BLYP gives La2MnZnAs2O2 in P-4m2 a largest atomic spin magnetic moment of 3.498 Bohr magnetons.